DFT results

compound & symmetry & case & method & remark & static dielectric constant & observed \\
\hline
trigonal Mg3ZnS4 & P3m1 & - & LDA & - & 7.2 & - \\
tetragonal lead titanate & P4mm & uniaxially strained by +2.4% along [100] & GGA-PBE & - & 38.1 & unstrained PbTiO3 (tetragonal perovskite, P4mm): static permittivity 200 (298 K) \\
ZrSiC2 & R3m & -0.8% uniaxial strain along [0001] & GGA-PBEsol & doubtful & 20.5 & - \\
tetragonal ScGaAlN3 & I4mm & -3% equibiaxial strain in (001) & GGA-PBEsol & doubtful & 48.1 & - \\
tetragonal Zn2SSe & P-4m2 & +1.5% equibiaxial strain in (100) & GGA-PBEsol & - & 10.0 & - \\
tetragonal SnSi4C5 & I-4m2 & [100]–[001] shear strain: +3.6% & GGA-PBE & doubtful & 11.3 & - \\
rhombohedral InGa2AlO6 & R3 & biaxially strained by +2.4% in the (0001) plane, cell otherwise fixed & GGA-PBEsol & - & 16.5 & - \\
layered α-lithium aluminate & - & -2.4% equibiaxial strain in (0001) & GGA-PBEsol & - & 10.0 & - \\
3R-tungsten disulfide & R3m & -1.5% equibiaxial strain in (0001) & r²SCAN+D3(BJ) & - & 10.6 & - \\
rhombohedral ScInN2 & R-3m & - & GGA-PBE & - & 49.9 & - \\
rhombohedral CdInAlO4 & R3m & +0.75% equibiaxial strain in (0001) & GGA-PBEsol & doubtful & 10.7 & - \\
YGaAl2N4 & C2/m & on the lattice of YScAl2N4 & GGA-PBEsol & - & 123.7 & - \\
rhombohedral SrCaNCl & R3m & +2.4% equibiaxial strain in (0001) & GGA-PBE & - & 17.1 & - \\
half-Heusler titanium cobalt antimonide & F-43m & - & GGA-PBE & - & 31.7 & - \\
hexagonal GeSiC2 & P-6m2 & - & r²SCAN+D3(BJ) & - & 11.3 & - \\
Na3Cl2Br & I4/mmm & - & GGA-PBEsol & - & 6.4 & - \\
tetragonal B2S2Te & I4_1md & - & GGA-PBE & - & 9.1 & - \\
tetragonal TlSbO2 & P4mm & -0.75% equibiaxial strain in (001) & PBE+D3(BJ) & - & 17.9 & - \\
orthorhombic TiHf3O8 & Cmmm & - & GGA-PBEsol & - & 49.2 & - \\
rhombohedral MgZnO2 & R-3m & - & GGA-PBEsol & - & 16.2 & - \\
Mg3PSb & P3m1 & at 2 GPa & GGA-PBEsol & doubtful & 23.2 & - \\
trigonal InBN2 & P3m1 & - & GGA-PBEsol & doubtful & 24.5 & - \\
wurtzite lithium chloride & - & -0.8% equibiaxial strain in (0001) & GGA-PBEsol & - & 4.5 & unstrained LiCl (NaCl type, Fm-3m): static permittivity 12 (infrared reflectivity oscillator fit) \\
MgScGaO4 & R3m & - & GGA-PBEsol & - & 15.1 & - \\